Computed values

2H delafossite copper(I) aluminate, hole transport
functional: HSE06+SOC
Seebeck coefficient S at room temperature and doping concentration 1e+18 cm⁻³: 836 uV/K
Seebeck coefficient S at room temperature and doping concentration 1e+19 cm⁻³: 637 uV/K
Seebeck coefficient S at room temperature and doping concentration 1e+20 cm⁻³: 439 uV/K
Seebeck coefficient S at room temperature and doping concentration 1e+21 cm⁻³: 240 uV/K